PBEsol gives Ba2BiVN4 [P4mm] (at 16 GPa) a mean atomic volume of 15 Å3/atom.